Formula; Space group; Case; Method; Remark; Result
CuAlSe2(110) [I-42d]/BiAlO3(11-20) [R3c] heterojunction; -; -; r2SCAN+rVV10 with HSE06 band edges; -; conduction offset (film less substrate) 1.29 eV
a-Sc0.9Ta0.1O1.6/InGaAs2 heterojunction; -; -; r2SCAN; "a learned potential made the glass; this method failed its lab check"; "insulator density 4.354 g/cm³; insulator's optical permittivity 4.284"
Br4Cs2Hg; #14; -; r2SCAN+rVV10; -; "field gradient Vzz (Hg) -6.82 ×10²¹ V/m²; field gradient's asymmetry (Hg) 0.29; quadrupole coupling size (Hg) 63.8 MHz; highest NQR line (Hg) 32.4 MHz"
MnO7Si2Sr2 melilite; -; -; r2SCAN+SOC; -; "magnetic anisotropy constant 0.027 MJ/m³; magnetic anisotropy energy 0.028 meV per magnetic atom"
Au3Ti2Zr3; #193; -; r2SCAN; -; "field gradient Vzz (Au) 20.7 ×10²¹ V/m²; field gradient's asymmetry (Au) 0.51; quadrupole coupling size (Au) 274 MHz; highest NQR line (Au) 143 MHz"
O9P3Y; #20; T = 300 K; r2SCAN; -; "lattice thermal conductivity within one 100 nm grain (a) 1.5 W/(m K); lattice thermal conductivity within one 100 nm grain (b) 2.0 W/(m K); lattice thermal conductivity within one 100 nm grain (c) 1.5 W/(m K)"
baddeleyite-type NNbO; -; Ti substituting for Nb, chemical potential limit: equilibrium with host decomposition phases; r2SCAN with HSE06 band edges; -; "formation energy with Fermi level at valence band top (charge 0) 2.81 eV; formation energy with Fermi level at valence band top (charge -1) 3.40 eV"
Au2Nb; #191; -; r2SCAN; -; "quadrupole coupling size (Au) 154 MHz; highest NQR line (Au) 76.9 MHz"
C16H17N3O4; P-1; F on O's site, site 2i at 0.47 0.39 0.68, in equilibrium with the phases into which the crystal would decompose; r2SCAN+rVV10 with HSE06 band edges; further charges may be stable; formation energy with Fermi level at valence band top (charge +1) -0.23 eV
AgAlTe2; #122; Mn substituting for Al, in the growth regime where the defect forms most readily; r2SCAN+rVV10 with HSE06 band edges; further charges may be stable; formation energy with Fermi level at valence band top (charge -1) 1.03 eV
Ba3NiO4; R-3; -; r2SCAN+U; -; bulk modulus 77 GPa
amorphous Nb0.7Ga0.3O2.2 on Si; -; -; r2SCAN; "a learned potential made the glass; this method failed its lab check"; "insulator density 4.046 g/cm³; insulator's optical permittivity 3.763"
GaMn3Pd12; #123; -; r2SCAN+SOC; -; "magnetic anisotropy constant 0.039 MJ/m³; magnetic anisotropy energy 0.019 meV per magnetic atom"
Cs5N6Re2; #15; -; r2SCAN+rVV10; -; volume 24.8 Å³ per atom
melt-quenched amorphous Ni29W71; -; -; r2SCAN; a learned potential made the glass; Young's modulus 181.659 GPa
CaIrP; I41md; -; r2SCAN; -; "field gradient Vzz (Ir) -24.1 ×10²¹ V/m²; field gradient's asymmetry (Ir) 0.92"
TaN deposited on CdSe(10-10); -; -; r2SCAN; -; interface energy 0.05 J/m²
Au2O7Se2; #32; Gd substituting for Au, chemical potential limit: equilibrium with host decomposition phases; r2SCAN+rVV10 with HSE06 band edges; further charges may be stable; formation energy with Fermi level at valence band top (charge 0) 1.76 eV
Ba3GeSe4; #6; -; r2SCAN+rVV10 shifted to the HSE06 gap; -; direct absorption at 589 nm 15 per μm
InLa2Pt2; #127; -; r2SCAN; -; "field gradient's asymmetry (La) 0.59; field gradient Vzz (Pt) 28.7 ×10²¹ V/m²; field gradient's asymmetry (Pt) 0.51"
AsCuGa2S2; #119; As-on-S antisite defect; HSE06; -; "transition level above valence band (0/-1) 0.83 eV; transition level below conduction band (0/-1) 0.33 eV"
Cu2HgS2Se2Sn; #42; -; GW (G0W0@HSE06); -; computed band gap 0.71 eV
HgZn2S3; Fdd2; -; r2SCAN; -; "field gradient Vzz (Hg) 3.79 ×10²¹ V/m²; field gradient's asymmetry (Hg) 0.12; quadrupole coupling size (Hg) 35.5 MHz; highest NQR line (Hg) 17.8 MHz"
CsFeMo2O8; #147; T = 300 K; r2SCAN+U; -; "lattice thermal conductivity (a) 1.8 W/(m K); lattice thermal conductivity (b) 1.8 W/(m K); lattice thermal conductivity (c) 0.54 W/(m K)"